DFT results

compound  symmetry  case  experiment  method  remark  result
Mn2NiMg3  #123  -  -  GGA-PBEsol  -  magnetization M 1.07 Bohr magnetons per atom
NbCoNiAl  F-43m  -1.5% biaxial strain in the (001) plane  -  revTPSS  -  atomic volume 12.9 Å^3/atom
Pd2PtCd2S8  #12  -  -  vdW-DF  -  calculated E_gap 0.47 eV
Pt2Si3  P63/mmc  -0.5% uniaxial strain along [11-20]  -  r²SCAN  -  atomic volume 15.9 Å^3/atom
In2B2Al3As7  R3m  -3% biaxial strain in the (0001) plane, other dimensions held  -  r²SCAN  -  strain energy Es 22.66 meV atom⁻¹; average in-plane stress (tensile positive) -5.853 GPa
InGa6P7  #146  -  -  MACE-MPA-0+D3(BJ) (machine-learned potential)  -  atomic volume 21.0 Å^3/atom
Ir2Co  #12  -  -  r²SCAN  doubtful: two programs disagree under PBEsol  magnetization M 0.82 Bohr magnetons per atom
Hf2MnAu9  #123  at the lattice parameters of Nb2MnAu9  -  optB86b-vdW  -  magnetization M 0.38 Bohr magnetons per atom
Al5N2PAs2  #44  -  -  GGA-PBEsol  -  ΔEf -0.64 eV atom⁻¹
HfAu5  #65  -  -  GGA-PBEsol  without LO-TO splitting  highest optical phonon frequency at Γ 141 cm^-1
Cs2PtC6N6  #162  -  -  GW (G0W0@HSE06)  -  calculated minimum direct band gap 9.798 eV
CsRbWO4  #82  -  -  r2SCAN+rVV10  -  atomic volume 30.0 Å^3/atom
Ni3Co  #194  +1.2% equibiaxial strain in (0001)  unstrained Ni3Co (Fm-3m): saturation moment per atom 0.9 μB (extrapolated to 0 K and infinite field, magnetic induction)  HISS  doubtful: the run may have ended in a false, metastable or unconverged electronic or spin state  magnetization M 1.20 Bohr magnetons per atom
Co3GaC  #221  -  -  SOGGA  without LO-TO splitting  highest optical phonon frequency at Γ 685 cm^-1
Zr2CoNiSi2  C2/m  -1.5% uniaxial strain along [100]  -  GGA-PBEsol  -  atomic volume 14.3 Å^3/atom
CaAg2GeS4  I-42m  -1.5% uniaxial strain along [001], other dimensions held  -  GGA-PBEsol  -  density of states N(E) averaged over approximately EF ± 0.2 eV 0.016 states/eV per atom; strain energy Es 1.129 meV atom⁻¹; uniaxial normal stress (compression negative) -1.044 GPa
SrLaBiZrO6  #146  -  -  mBJ  -  median ħω of optical transitions 8.320 eV
ordered In0.5Al0.5Te  #140  initial space group I4/mcm  -  TM  doubtful: it includes the strain energy of another functional's geometry  ΔEf -0.35 eV atom⁻¹
ordered Hg0.4Zn0.6S  #160  uniaxial strain ∥ [1-100]: -2%  -  HSE06  -  avg. transverse strain εT 0.637 %
zinc molybdenum oxide  #88  -  -  r²SCAN  -  electron effective mass 1.05 m0
TaMoCo  #107  -  -  r²SCAN  doubtful  VRH shear modulus G 73.50 GPa; E_Hill 198.4 GPa; Poisson's ratio (Voigt–Reuss–Hill average) 0.350
TiVMo2O6  #146  uniaxial strain ∥ [0001]: +2%  -  HSE06  doubtful  maximum site-projected spin moment 2.038 μ_B
Li2NiBr5  Cm  -  -  r2SCANh  -  maximum site-projected spin moment 0.940 μ_B
FeIr3  #221  -  -  r²SCAN  -  Debye temperature (elastic) 396.6 K
Nb7Ge  I4/mmm  -3% uniaxial strain along [110]  -  PET-OMat-S (machine-learned potential)  -  strain energy Es 4.616 meV atom⁻¹; uniaxial normal stress (compression negative) -2.757 GPa
C4H10N2S4  P21/c  at 6 GPa  -  rVV10  -  wavenumber of the lowest-lying optical phonon at the Brillouin zone centre (negative if imaginary) 55.37 cm^-1
FeRh4AgGa2  P4/mmm  -  -  GGA-PBEsol  -  magnetization M 0.56 Bohr magnetons per atom
Na3Ag3As2  R-3m  -  -  GW (G0W0@r2SCAN)  -  calculated E_gap 0.64 eV
KNCO  #160  -  -  GGA-PBEsol  doubtful  harmonic average of the effective mass of holes over crystal directions 2.592 m0
FeNi12Ag3  #123  -  -  HSE06  -  calculated E_gap 0.00 eV
Pd3In2  P-3m1  -  -  PBEsol+SOC  -  density of states N(E) averaged over approximately EF ± 0.2 eV 0.490 states/eV per atom
Hf3Ta4N7  #12  -  -  GGA-PBEsol  -  ΔEf -1.42 eV atom⁻¹